Calculated properties

Pt2Co5Ni3 [P3m1]
functional: PBEsol+DMFT
long-time d-shell moment in the paramagnet (maximum over sites): 1.312 μ_B
highest instantaneous on-site magnetic moment of the d electrons: 1.795 μ_B
quasiparticle mass enhancement factor m*/m_b: 2.611

FeCo3Pt2Ni2 [P-4m2], at 4 GPa
functional: hybrid DFT (HSE06)
net spin moment: 1.42 Bohr magnetons per atom

NbCrPt6 [P-6m2]
functional: DFT-PBEsol
remark: without LO-TO splitting
highest phonon wavenumber at q = 0 (without LO–TO splitting): 201 cm^-1

WAu3 [Pmmn]
functional: BLYP
theoretical band-gap energy: 0.00 eV

Cd5Zn3S7Te [Cm]
functional: DFT-PBEsol
harmonic mean of the directional hole effective masses: 0.347 m₀

Fe3Pt2Pd5 [P4/mmm]
functional: MN15-L
net spin moment: 1.16 Bohr magnetons per atom

Al4Se4TeS [Pmm2]
functional: DFT (LDA)
theoretical band-gap energy: 2.25 eV

BaCoSe2O8 [R-3], spins 120° spiral
functional: DFT-PBEsol
mean nearest-neighbour distance: 1.805 Å

Zr5NbC2As2 [Amm2]
functional: PET-OMat-S (machine-learned potential)
remark: without LO-TO splitting
highest phonon wavenumber at q = 0 (without LO–TO splitting): 595 cm^-1

Ga4N3P [Amm2]
functional: DFT (r2SCAN)
Θ_D (elastic): 546.8 K

LaIr2SnSi [I4mm]
functional: PET-OMat-S (machine-learned potential)
atomic volume: 20.0 Å³ per atom

NaCaLaBr6 [P3]
functional: HSE03
theoretical smallest direct gap: 4.856 eV